Relaxed structures from a DFT study of Cu substituting for Si at the coincidence interface of tetragonal MoSi2(110) with N-terminated TiN(111)

They can include metastable forms and reference structures, such as a clean host or a free molecule. Learned potentials proposed many of the starting structures, and made any amorphous part.

A slab (CuMo26N36Si51Ti27, net moment 1.2 μB), relaxed in r2SCAN with the first 30 atoms held:
141
Lattice="9.0347 0 0 4.4959 7.8367 0 0 0 35.65" pbc="T T F"
Ti 1.481 0.875 12.351
Ti 4.508 0.895 12.445
Ti 7.517 0.874 12.396
Ti 2.994 3.488 12.399
Ti 5.972 3.499 12.375
Ti 9.009 3.476 12.351
Ti 4.486 6.066 12.375
Ti 10.533 6.091 12.445
Ti 7.482 6.087 12.453
N 2.892 0.066 13.424
N 4.514 2.606 13.414
N 9.011 5.101 13.424
N 6.029 5.245 13.409
N 12.02 5.245 13.414
N 6.098 0.053 13.511
N 10.524 2.616 13.512
N 0.005 0.003 13.567
N 7.52 2.629 13.567
Mo 9.047 1.76 15.047
Si 2.433 0.372 15.161
Si 6.674 0.386 15.235
Si 2.192 3.023 15.203
Si 6.799 3.035 15.232
Si 9.047 4.551 15.161
Si 4.495 7.013 15.232
Mo 4.515 1.828 15.449
Mo 11.346 5.633 15.449
Mo 6.718 5.645 15.455
Si 4.536 4.381 15.595
Si 8.975 6.952 15.67
N 2.998 0.001 6.501
N 6.01 0.002 6.505
N 9.02 0.001 6.502
N 4.497 2.613 6.504
N 7.507 2.613 6.502
N 10.519 2.613 6.5
N 5.995 5.226 6.502
N 9.007 5.226 6.501
N 12.018 5.227 6.504
Ti 2.992 1.741 7.242
Ti 6 1.741 7.247
Ti 9.014 1.741 7.234
Ti 4.49 4.354 7.248
Ti 7.501 4.354 7.242
Ti 10.512 4.355 7.241
Ti 5.989 6.966 7.242
Ti 9 6.966 7.248
Ti 12.01 6.965 7.247
N 1.497 0.873 8.787
N 4.506 0.868 8.789
N 7.514 0.873 8.792
N 2.99 3.485 8.783
N 6.004 3.487 8.78
N 9.016 3.49 8.787
N 4.491 6.099 8.78
N 7.51 6.103 8.783
N 10.509 6.103 8.789
Ti 3.012 0.008 9.9
Ti 6.017 0.006 9.921
Ti 9.022 0 9.893
Ti 4.508 2.617 9.909
Ti 7.507 2.615 9.893
Ti 10.533 2.622 9.878
Ti 6.01 5.234 9.899
Ti 9.019 5.235 9.9
Ti 12.027 5.234 9.909
N 2.994 1.747 11.124
N 6.013 1.745 11.139
N 9.014 1.741 11.129
N 7.512 4.358 11.121
N 10.519 4.354 11.124
N 5.997 6.973 11.121
N 12.02 6.974 11.139
N 4.494 4.356 11.151
N 9.01 6.972 11.154
Si 10.125 2.385 17.5
Si 3.378 1.129 17.615
Si 7.935 1.116 17.558
Si 5.642 2.396 17.616
Mo 7.901 3.698 17.589
Si 10.174 4.995 17.614
Si 12.4 6.328 17.616
Mo 5.618 7.638 17.589
Mo 3.365 3.702 17.666
Si 5.654 5.028 17.668
Si 7.862 6.307 17.709
Mo 10.165 7.641 17.659
Si 2.239 0.445 19.871
Si 6.776 0.445 19.89
Mo 4.517 1.746 19.89
Mo 9.034 1.753 19.867
Si 2.256 3.06 19.881
Si 6.792 3.064 19.857
Si 9.014 4.348 19.869
Si 4.482 4.35 19.887
Mo 6.76 5.669 19.892
Mo 11.276 5.675 19.89
Si 4.516 6.992 19.858
Si 9.038 6.989 19.896
Si 3.397 1.108 22.145
Si 7.922 1.108 22.13
Si 5.635 2.403 22.131
Si 10.148 2.398 22.145
Mo 3.378 3.711 22.146
Mo 7.898 3.709 22.137
Si 10.165 5.022 22.146
Si 12.4 6.317 22.134
Mo 5.627 7.629 22.142
Mo 10.149 7.63 22.147
Si 5.641 5.02 22.162
Si 7.874 6.314 22.15
Si 2.245 0.431 24.414
Si 6.786 0.454 24.398
Mo 4.518 1.768 24.391
Mo 9.031 1.764 24.403
Si 2.26 3.063 24.444
Si 6.769 3.067 24.415
Si 4.492 4.364 24.437
Si 8.989 4.354 24.407
Mo 6.755 5.667 24.404
Mo 11.285 5.672 24.411
Si 4.504 6.974 24.415
Si 9.033 6.986 24.396
Si 10.12 5.098 26.546
Si 3.508 0.998 26.577
Mo 5.636 7.601 26.613
Mo 10.175 7.636 26.565
Si 7.887 1.091 26.685
Si 10.047 2.262 26.695
Si 5.608 2.414 26.704
Mo 3.365 3.679 26.654
Mo 7.911 3.735 26.658
Si 5.614 5.01 26.72
Si 7.88 6.334 26.719
Si 12.429 6.33 26.739
Mo 2.567 1.893 28.568
Mo 9.869 3.83 28.587
Si 10.331 6.261 28.681
Si 6.744 7.191 28.797
Cu 3.213 4.845 28.894
Si 7.811 5.153 28.899

A slab (CuMo26N36Si51Ti27), relaxed in r2SCAN with the first 30 atoms held:
141
Lattice="9.0347 0 0 4.4959 7.8367 0 0 0 35.65" pbc="T T F"
Ti 1.481 0.875 12.351
Ti 4.508 0.895 12.445
Ti 7.517 0.874 12.396
Ti 2.994 3.488 12.399
Ti 5.972 3.499 12.375
Ti 9.009 3.476 12.351
Ti 4.486 6.066 12.375
Ti 10.533 6.091 12.445
Ti 7.482 6.087 12.453
N 2.892 0.066 13.424
N 4.514 2.606 13.414
N 9.011 5.101 13.424
N 6.029 5.245 13.409
N 12.02 5.245 13.414
N 6.098 0.053 13.511
N 10.524 2.616 13.512
N 0.005 0.003 13.567
N 7.52 2.629 13.567
Mo 9.047 1.76 15.047
Si 2.433 0.372 15.161
Si 6.674 0.386 15.235
Si 2.192 3.023 15.203
Si 6.799 3.035 15.232
Si 9.047 4.551 15.161
Si 4.495 7.013 15.232
Mo 4.515 1.828 15.449
Mo 11.346 5.633 15.449
Mo 6.718 5.645 15.455
Si 4.536 4.381 15.595
Si 8.975 6.952 15.67
N 2.998 0.001 6.501
N 6.01 0.002 6.505
N 9.02 0.001 6.502
N 4.497 2.613 6.504
N 7.507 2.613 6.502
N 10.519 2.613 6.5
N 5.995 5.226 6.502
N 9.007 5.226 6.501
N 12.018 5.227 6.504
Ti 2.991 1.741 7.242
Ti 6 1.741 7.247
Ti 9.014 1.741 7.234
Ti 4.49 4.354 7.247
Ti 7.501 4.354 7.242
Ti 10.512 4.355 7.242
Ti 5.989 6.966 7.242
Ti 9 6.966 7.247
Ti 12.01 6.965 7.247
N 1.497 0.873 8.787
N 4.506 0.868 8.789
N 7.514 0.873 8.792
N 2.989 3.485 8.782
N 6.004 3.486 8.78
N 9.016 3.49 8.787
N 4.491 6.099 8.78
N 7.51 6.103 8.783
N 10.509 6.103 8.789
Ti 3.012 0.008 9.9
Ti 6.017 0.006 9.921
Ti 9.022 0 9.893
Ti 4.508 2.616 9.909
Ti 7.507 2.615 9.893
Ti 10.534 2.622 9.878
Ti 6.01 5.234 9.898
Ti 9.019 5.235 9.9
Ti 12.026 5.234 9.909
N 2.994 1.748 11.124
N 6.013 1.745 11.138
N 9.014 1.741 11.128
N 7.511 4.358 11.121
N 10.519 4.354 11.124
N 5.997 6.973 11.121
N 12.019 6.974 11.139
N 4.494 4.357 11.15
N 9.01 6.972 11.154
Si 10.126 2.385 17.501
Si 3.378 1.128 17.615
Si 7.934 1.115 17.562
Si 5.644 2.396 17.617
Mo 7.901 3.698 17.585
Si 10.173 4.993 17.615
Si 12.401 6.328 17.616
Mo 5.619 7.639 17.584
Mo 3.365 3.702 17.664
Si 5.655 5.029 17.671
Si 7.863 6.307 17.712
Mo 10.166 7.641 17.656
Si 2.243 0.445 19.868
Si 6.774 0.443 19.893
Mo 4.518 1.745 19.883
Mo 9.034 1.752 19.861
Si 2.257 3.06 19.884
Si 6.79 3.064 19.862
Si 9.014 4.348 19.87
Si 4.485 4.351 19.889
Mo 6.761 5.668 19.89
Mo 11.276 5.675 19.882
Si 4.517 6.99 19.86
Si 9.035 6.986 19.904
Si 3.399 1.105 22.144
Si 7.916 1.105 22.116
Si 5.631 2.399 22.141
Si 10.154 2.4 22.145
Mo 3.385 3.708 22.135
Mo 7.895 3.712 22.135
Si 10.162 5.021 22.141
Si 12.403 6.316 22.137
Mo 5.636 7.628 22.126
Mo 10.144 7.632 22.142
Si 5.644 5.019 22.168
Si 7.88 6.316 22.178
Mo 11.31 5.68 24.341
Si 2.272 0.438 24.418
Si 6.773 0.445 24.419
Mo 9.033 1.745 24.356
Mo 4.505 1.759 24.392
Si 2.272 3.095 24.433
Si 6.761 3.057 24.395
Si 9.008 4.367 24.432
Mo 6.756 5.67 24.439
Si 4.521 6.977 24.371
Si 4.503 4.356 24.474
Si 9.058 6.964 24.46
Si 10.092 2.408 26.499
Mo 7.846 3.648 26.606
Cu 10.046 5.058 26.555
Si 12.432 6.308 26.559
Mo 5.641 7.637 26.588
Mo 10.214 7.664 26.613
Si 3.549 1.053 26.684
Si 7.927 1.093 26.678
Si 5.637 2.388 26.662
Mo 3.354 3.719 26.735
Si 7.951 6.288 26.783
Si 5.638 5.008 26.885
Si 11.128 5.658 28.536
Mo 2.084 1.538 28.581
Mo 9.725 3.592 28.617
Si 7.49 4.787 28.849
Si 6.464 6.813 28.822
Si 3.215 3.663 29.274

A slab (CuMo26N36Si51Ti27, net moment 0.5 μB), relaxed in r2SCAN with the first 30 atoms held:
141
Lattice="9.0347 0 0 4.4959 7.8367 0 0 0 35.65" pbc="T T F"
Ti 1.481 0.875 12.351
Ti 4.508 0.895 12.445
Ti 7.517 0.874 12.396
Ti 2.994 3.488 12.399
Ti 5.972 3.499 12.375
Ti 9.009 3.476 12.351
Ti 4.486 6.066 12.375
Ti 10.533 6.091 12.445
Ti 7.482 6.087 12.453
N 2.892 0.066 13.424
N 4.514 2.606 13.414
N 9.011 5.101 13.424
N 6.029 5.245 13.409
N 12.02 5.245 13.414
N 6.098 0.053 13.511
N 10.524 2.616 13.512
N 0.005 0.003 13.567
N 7.52 2.629 13.567
Mo 9.047 1.76 15.047
Si 2.433 0.372 15.161
Si 6.674 0.386 15.235
Si 2.192 3.023 15.203
Si 6.799 3.035 15.232
Si 9.047 4.551 15.161
Si 4.495 7.013 15.232
Mo 4.515 1.828 15.449
Mo 11.346 5.633 15.449
Mo 6.718 5.645 15.455
Si 4.536 4.381 15.595
Si 8.975 6.952 15.67
N 2.998 0.001 6.501
N 6.01 0.002 6.505
N 9.02 0.001 6.502
N 4.497 2.613 6.504
N 7.507 2.613 6.502
N 10.519 2.613 6.5
N 5.995 5.226 6.502
N 9.007 5.226 6.501
N 12.018 5.227 6.504
Ti 2.991 1.741 7.241
Ti 6 1.741 7.247
Ti 9.014 1.741 7.234
Ti 4.49 4.354 7.247
Ti 7.501 4.354 7.242
Ti 10.512 4.355 7.241
Ti 5.989 6.966 7.242
Ti 9 6.966 7.247
Ti 12.01 6.965 7.247
N 1.497 0.873 8.787
N 4.506 0.868 8.789
N 7.514 0.873 8.792
N 2.989 3.485 8.782
N 6.004 3.486 8.78
N 9.016 3.49 8.787
N 4.491 6.099 8.78
N 7.51 6.103 8.783
N 10.509 6.103 8.789
Ti 3.012 0.008 9.9
Ti 6.017 0.006 9.921
Ti 9.022 0 9.893
Ti 4.508 2.616 9.909
Ti 7.507 2.615 9.893
Ti 10.533 2.622 9.878
Ti 6.01 5.234 9.898
Ti 9.019 5.235 9.9
Ti 12.026 5.234 9.909
N 2.994 1.748 11.124
N 6.013 1.745 11.138
N 9.014 1.741 11.129
N 7.512 4.358 11.121
N 10.52 4.354 11.124
N 5.997 6.973 11.121
N 12.019 6.974 11.138
N 4.494 4.357 11.15
N 9.01 6.972 11.154
Si 10.126 2.385 17.502
Si 3.377 1.128 17.616
Si 7.934 1.115 17.561
Si 5.643 2.396 17.617
Mo 7.9 3.698 17.584
Si 10.172 4.993 17.614
Si 12.401 6.329 17.616
Mo 5.619 7.639 17.585
Mo 3.364 3.702 17.663
Si 5.654 5.028 17.67
Si 7.863 6.307 17.711
Mo 10.166 7.641 17.656
Si 2.243 0.445 19.871
Si 6.776 0.445 19.892
Mo 4.517 1.745 19.885
Mo 9.034 1.752 19.861
Si 2.257 3.059 19.883
Si 6.788 3.062 19.858
Si 4.485 4.35 19.89
Si 9.012 4.347 19.871
Mo 6.76 5.668 19.889
Mo 11.276 5.675 19.881
Si 4.517 6.99 19.86
Si 9.036 6.988 19.901
Si 7.913 1.105 22.128
Si 5.634 2.401 22.145
Si 10.151 2.396 22.141
Mo 3.381 3.712 22.133
Mo 7.89 3.71 22.131
Si 10.165 5.023 22.129
Si 12.402 6.315 22.131
Mo 5.629 7.626 22.129
Mo 10.147 7.629 22.139
Si 3.397 1.108 22.163
Si 5.64 5.016 22.175
Si 7.873 6.316 22.158
Si 2.272 0.44 24.437
Si 6.764 0.452 24.427
Mo 4.497 1.751 24.371
Mo 9.026 1.757 24.368
Si 2.269 3.072 24.43
Si 8.997 4.354 24.362
Mo 6.758 5.669 24.426
Mo 11.284 5.668 24.363
Si 4.517 6.987 24.372
Si 9.038 6.984 24.417
Si 6.749 3.056 24.465
Si 4.495 4.346 24.479
Si 10.137 2.295 26.547
Si 10.076 5.083 26.494
Mo 7.972 3.773 26.631
Si 12.487 6.341 26.573
Mo 10.235 7.55 26.605
Mo 5.637 7.611 26.594
Si 3.663 1.128 26.694
Si 7.814 1.192 26.657
Mo 3.262 3.805 26.716
Si 7.894 6.394 26.743
Cu 5.673 2.45 26.842
Si 5.628 4.961 26.779
Mo 2.295 1.668 28.607
Mo 9.777 3.696 28.561
Si 10.985 5.87 28.591
Si 6.533 6.974 28.817
Si 7.695 5.01 28.881
Si 3.232 3.922 29.239

A slab (CuMo26N36Si51Ti27), relaxed in r2SCAN with the first 30 atoms held:
141
Lattice="9.0347 0 0 4.4959 7.8367 0 0 0 35.65" pbc="T T F"
Ti 1.481 0.875 12.351
Ti 4.508 0.895 12.445
Ti 7.517 0.874 12.396
Ti 2.994 3.488 12.399
Ti 5.972 3.499 12.375
Ti 9.009 3.476 12.351
Ti 4.486 6.066 12.375
Ti 10.533 6.091 12.445
Ti 7.482 6.087 12.453
N 2.892 0.066 13.424
N 4.514 2.606 13.414
N 9.011 5.101 13.424
N 6.029 5.245 13.409
N 12.02 5.245 13.414
N 6.098 0.053 13.511
N 10.524 2.616 13.512
N 0.005 0.003 13.567
N 7.52 2.629 13.567
Mo 9.047 1.76 15.047
Si 2.433 0.372 15.161
Si 6.674 0.386 15.235
Si 2.192 3.023 15.203
Si 6.799 3.035 15.232
Si 9.047 4.551 15.161
Si 4.495 7.013 15.232
Mo 4.515 1.828 15.449
Mo 11.346 5.633 15.449
Mo 6.718 5.645 15.455
Si 4.536 4.381 15.595
Si 8.975 6.952 15.67
N 2.998 0.002 6.501
N 6.01 0.002 6.505
N 9.02 0.001 6.502
N 4.497 2.613 6.504
N 7.507 2.613 6.502
N 10.519 2.613 6.5
N 5.995 5.226 6.502
N 9.007 5.226 6.501
N 12.018 5.227 6.504
Ti 2.991 1.741 7.242
Ti 6 1.741 7.247
Ti 9.014 1.741 7.234
Ti 4.49 4.354 7.247
Ti 7.501 4.354 7.242
Ti 10.512 4.355 7.242
Ti 5.989 6.966 7.242
Ti 9 6.966 7.247
Ti 12.01 6.965 7.247
N 1.497 0.873 8.787
N 4.506 0.868 8.789
N 7.514 0.873 8.792
N 2.989 3.485 8.783
N 6.004 3.486 8.78
N 9.016 3.49 8.787
N 4.491 6.099 8.78
N 7.51 6.104 8.783
N 10.509 6.103 8.789
Ti 3.012 0.008 9.9
Ti 6.017 0.006 9.92
Ti 9.022 0 9.893
Ti 4.508 2.617 9.909
Ti 7.507 2.615 9.893
Ti 10.533 2.622 9.878
Ti 6.01 5.234 9.899
Ti 9.019 5.235 9.899
Ti 12.027 5.234 9.91
N 2.994 1.747 11.124
N 6.013 1.745 11.139
N 9.014 1.741 11.129
N 7.511 4.358 11.121
N 10.519 4.354 11.124
N 5.997 6.973 11.121
N 12.019 6.974 11.139
N 4.494 4.357 11.151
N 9.01 6.972 11.155
Si 10.125 2.385 17.498
Si 3.378 1.129 17.614
Si 7.934 1.116 17.556
Si 5.641 2.396 17.615
Mo 7.9 3.698 17.591
Si 10.174 4.995 17.613
Si 12.4 6.328 17.615
Mo 5.618 7.639 17.592
Mo 3.366 3.703 17.669
Si 5.655 5.029 17.668
Si 7.861 6.307 17.709
Mo 10.165 7.641 17.662
Si 2.24 0.444 19.867
Si 6.774 0.444 19.888
Mo 4.516 1.746 19.895
Mo 9.034 1.753 19.869
Si 2.257 3.061 19.881
Si 6.79 3.064 19.855
Si 4.483 4.35 19.887
Si 9.014 4.347 19.868
Mo 6.76 5.668 19.895
Mo 11.276 5.676 19.893
Si 4.518 6.992 19.859
Si 9.037 6.988 19.898
Si 3.396 1.106 22.146
Si 7.916 1.106 22.113
Si 5.628 2.4 22.139
Si 10.152 2.396 22.139
Mo 7.895 3.711 22.138
Si 10.168 5.026 22.142
Si 12.401 6.317 22.132
Mo 5.631 7.628 22.142
Mo 3.378 3.716 22.152
Si 5.643 5.022 22.167
Si 7.875 6.316 22.156
Mo 10.147 7.627 22.156
Si 2.263 0.431 24.437
Si 6.775 0.448 24.407
Mo 9.033 1.746 24.372
Mo 4.508 1.764 24.4
Si 2.288 3.073 24.44
Si 6.765 3.055 24.397
Si 8.997 4.356 24.376
Mo 6.752 5.663 24.427
Mo 11.292 5.663 24.425
Si 4.517 6.984 24.386
Si 9.033 7 24.423
Si 4.492 4.352 24.459
Si 10.069 2.366 26.514
Mo 7.884 3.718 26.595
Si 10.068 5.122 26.554
Mo 5.661 7.647 26.643
Mo 10.196 7.63 26.58
Si 3.613 1.101 26.74
Si 7.894 1.105 26.675
Si 5.631 2.446 26.675
Mo 3.317 3.714 26.712
Si 5.63 5.005 26.731
Si 12.48 6.347 26.68
Si 7.875 6.343 26.756
Mo 2.06 1.439 28.511
Mo 9.91 3.666 28.54
Si 11.251 5.756 28.62
Si 7.609 4.716 28.927
Cu 9.075 6.562 28.873
Si 6.589 6.791 28.961

A slab (Mo26N36Si52Ti27), relaxed in r2SCAN with the first 30 atoms held:
141
Lattice="9.0347 0 0 4.4959 7.8367 0 0 0 35.65" pbc="T T F"
Ti 1.481 0.875 12.351
Ti 4.508 0.895 12.445
Ti 7.517 0.874 12.396
Ti 2.994 3.488 12.399
Ti 5.972 3.499 12.375
Ti 9.009 3.476 12.351
Ti 4.486 6.066 12.375
Ti 10.533 6.091 12.445
Ti 7.482 6.087 12.453
N 2.892 0.066 13.424
N 4.514 2.606 13.414
N 9.011 5.101 13.424
N 6.029 5.245 13.409
N 12.02 5.245 13.414
N 6.098 0.053 13.511
N 10.524 2.616 13.512
N 0.005 0.003 13.567
N 7.52 2.629 13.567
Mo 9.047 1.76 15.047
Si 2.433 0.372 15.161
Si 6.674 0.386 15.235
Si 2.192 3.023 15.203
Si 6.799 3.035 15.232
Si 9.047 4.551 15.161
Si 4.495 7.013 15.232
Mo 4.515 1.828 15.449
Mo 11.346 5.633 15.449
Mo 6.718 5.645 15.455
Si 4.536 4.381 15.595
Si 8.975 6.952 15.67
N 2.998 0.001 6.501
N 6.01 0.002 6.505
N 9.02 0.001 6.502
N 4.497 2.613 6.504
N 7.507 2.613 6.502
N 10.519 2.613 6.5
N 5.995 5.226 6.502
N 9.007 5.226 6.501
N 12.018 5.227 6.504
Ti 2.991 1.741 7.242
Ti 6 1.741 7.247
Ti 9.014 1.741 7.234
Ti 4.49 4.354 7.247
Ti 7.501 4.354 7.242
Ti 10.512 4.355 7.242
Ti 5.989 6.966 7.242
Ti 9 6.966 7.247
Ti 12.01 6.965 7.247
N 1.497 0.873 8.787
N 4.506 0.868 8.789
N 7.514 0.873 8.792
N 2.989 3.485 8.782
N 6.004 3.486 8.78
N 9.016 3.49 8.787
N 4.491 6.099 8.78
N 7.51 6.104 8.783
N 10.509 6.103 8.789
Ti 3.012 0.008 9.9
Ti 6.017 0.006 9.921
Ti 9.022 0 9.893
Ti 4.508 2.617 9.909
Ti 7.507 2.615 9.893
Ti 10.534 2.622 9.878
Ti 6.01 5.234 9.899
Ti 9.019 5.235 9.9
Ti 12.027 5.234 9.909
N 2.994 1.748 11.124
N 6.013 1.745 11.139
N 9.014 1.741 11.129
N 7.512 4.358 11.121
N 10.519 4.354 11.124
N 5.997 6.973 11.121
N 12.019 6.974 11.139
N 4.494 4.357 11.151
N 9.01 6.972 11.154
Si 10.126 2.385 17.501
Si 3.378 1.129 17.615
Si 7.935 1.116 17.558
Si 5.643 2.396 17.616
Mo 7.9 3.698 17.588
Si 10.174 4.994 17.615
Si 12.4 6.328 17.616
Mo 5.618 7.638 17.588
Mo 3.365 3.702 17.666
Si 5.654 5.028 17.669
Si 7.862 6.307 17.709
Mo 10.166 7.641 17.658
Si 2.241 0.446 19.872
Si 6.778 0.446 19.889
Mo 4.518 1.745 19.889
Mo 9.036 1.754 19.866
Si 2.258 3.061 19.884
Si 6.792 3.064 19.857
Si 4.482 4.349 19.891
Si 9.016 4.348 19.872
Mo 6.759 5.668 19.891
Mo 11.276 5.676 19.889
Si 4.516 6.992 19.857
Si 9.038 6.988 19.894
Si 3.397 1.112 22.149
Si 7.927 1.111 22.129
Si 5.632 2.404 22.135
Si 10.153 2.401 22.146
Mo 3.378 3.71 22.147
Mo 7.898 3.712 22.138
Si 10.169 5.019 22.15
Si 7.874 6.313 22.142
Si 12.402 6.314 22.135
Mo 5.629 7.629 22.138
Mo 10.15 7.632 22.14
Si 5.636 5.018 22.164
Si 2.236 0.428 24.407
Si 6.793 0.455 24.368
Mo 4.512 1.764 24.404
Mo 9.044 1.758 24.394
Si 6.768 3.063 24.416
Si 8.998 4.352 24.407
Mo 6.75 5.663 24.4
Mo 11.29 5.661 24.404
Si 4.504 6.971 24.416
Si 9.033 6.985 24.372
Si 2.267 3.066 24.491
Si 4.483 4.349 24.465
Mo 10.18 7.649 26.524
Si 3.46 1.019 26.576
Si 7.894 1.093 26.625
Mo 7.885 3.732 26.616
Si 10.12 5.12 26.577
Mo 5.64 7.608 26.616
Si 5.633 2.421 26.738
Mo 3.342 3.689 26.732
Si 5.62 5.008 26.705
Si 7.881 6.318 26.653
Si 12.417 6.307 26.736
Si 9.988 2.306 26.753
Si 4.638 0.639 28.715
Mo 2.451 1.66 28.651
Mo 10.173 3.927 28.652
Si 10.364 6.333 28.717
Si 7.923 5.019 28.79
Si 6.777 7.002 28.79

A slab (CuMo26N36Si51Ti27, net moment 1.2 μB), relaxed in r2SCAN with the first 30 atoms held:
141
Lattice="9.0347 0 0 4.4959 7.8367 0 0 0 35.65" pbc="T T F"
Ti 1.481 0.875 12.351
Ti 4.508 0.895 12.445
Ti 7.517 0.874 12.396
Ti 2.994 3.488 12.399
Ti 5.972 3.499 12.375
Ti 9.009 3.476 12.351
Ti 4.486 6.066 12.375
Ti 10.533 6.091 12.445
Ti 7.482 6.087 12.453
N 2.892 0.066 13.424
N 4.514 2.606 13.414
N 9.011 5.101 13.424
N 6.029 5.245 13.409
N 12.02 5.245 13.414
N 6.098 0.053 13.511
N 10.524 2.616 13.512
N 0.005 0.003 13.567
N 7.52 2.629 13.567
Mo 9.047 1.76 15.047
Si 2.433 0.372 15.161
Si 6.674 0.386 15.235
Si 2.192 3.023 15.203
Si 6.799 3.035 15.232
Si 9.047 4.551 15.161
Si 4.495 7.013 15.232
Mo 4.515 1.828 15.449
Mo 11.346 5.633 15.449
Mo 6.718 5.645 15.455
Si 4.536 4.381 15.595
Si 8.975 6.952 15.67
N 2.998 0.001 6.501
N 6.01 0.002 6.505
N 9.02 0.001 6.502
N 4.497 2.613 6.504
N 7.507 2.613 6.502
N 10.519 2.613 6.5
N 5.995 5.226 6.502
N 9.007 5.226 6.501
N 12.018 5.227 6.504
Ti 2.991 1.741 7.242
Ti 6 1.741 7.247
Ti 9.014 1.741 7.234
Ti 4.49 4.354 7.247
Ti 7.501 4.354 7.242
Ti 10.512 4.355 7.242
Ti 5.988 6.966 7.242
Ti 9 6.966 7.247
Ti 12.01 6.965 7.247
N 1.497 0.873 8.787
N 4.506 0.868 8.789
N 7.514 0.873 8.792
N 2.989 3.485 8.783
N 6.004 3.487 8.78
N 9.016 3.49 8.787
N 4.491 6.099 8.78
N 7.51 6.103 8.783
N 10.509 6.103 8.789
Ti 3.012 0.008 9.9
Ti 6.017 0.006 9.921
Ti 9.022 0 9.893
Ti 4.508 2.617 9.909
Ti 7.507 2.615 9.893
Ti 10.533 2.622 9.878
Ti 6.01 5.234 9.899
Ti 9.019 5.235 9.9
Ti 12.027 5.234 9.909
N 2.994 1.748 11.124
N 6.013 1.745 11.138
N 9.014 1.741 11.129
N 7.512 4.358 11.121
N 10.519 4.354 11.124
N 5.997 6.973 11.121
N 12.019 6.974 11.138
N 4.494 4.357 11.15
N 9.01 6.972 11.154
Si 10.126 2.385 17.5
Si 3.378 1.129 17.615
Si 7.934 1.116 17.56
Si 5.643 2.396 17.616
Mo 7.901 3.698 17.587
Si 10.174 4.994 17.615
Si 12.4 6.328 17.616
Mo 5.619 7.639 17.587
Mo 3.365 3.702 17.665
Si 5.654 5.028 17.669
Si 7.862 6.307 17.709
Mo 10.166 7.641 17.657
Si 2.241 0.445 19.869
Si 6.775 0.445 19.892
Mo 4.518 1.746 19.887
Mo 9.034 1.752 19.865
Si 2.258 3.061 19.883
Si 6.79 3.063 19.859
Si 4.483 4.349 19.889
Si 9.014 4.348 19.869
Mo 6.76 5.669 19.891
Mo 11.276 5.675 19.886
Si 4.516 6.991 19.858
Si 9.038 6.988 19.899
Si 3.401 1.108 22.141
Si 7.919 1.107 22.128
Si 5.636 2.402 22.144
Si 10.15 2.398 22.144
Mo 3.383 3.71 22.144
Mo 7.897 3.711 22.133
Si 10.167 5.022 22.14
Si 12.402 6.314 22.134
Mo 5.629 7.627 22.135
Mo 10.148 7.63 22.143
Si 5.643 5.02 22.163
Si 7.876 6.314 22.162
Si 2.261 0.442 24.402
Si 6.782 0.444 24.401
Mo 4.52 1.756 24.396
Mo 9.03 1.758 24.38
Si 2.268 3.062 24.436
Si 6.771 3.071 24.428
Si 8.996 4.358 24.399
Mo 6.757 5.675 24.418
Mo 11.279 5.666 24.387
Si 4.507 6.973 24.4
Si 9.033 6.984 24.411
Si 4.504 4.364 24.46
Si 10.128 2.3 26.605
Mo 7.92 3.716 26.617
Si 10.154 5.055 26.562
Si 12.436 6.321 26.639
Mo 5.63 7.614 26.585
Mo 10.169 7.616 26.608
Si 3.522 1.05 26.651
Si 7.892 1.118 26.703
Si 5.654 2.411 26.678
Mo 3.373 3.713 26.682
Si 7.882 6.322 26.69
Si 5.633 4.997 26.926
Mo 2.31 1.558 28.64
Mo 9.897 3.733 28.578
Si 9.899 6.196 28.649
Si 6.21 6.783 28.786
Cu 7.684 5.092 28.911
Si 3.237 3.865 29.124
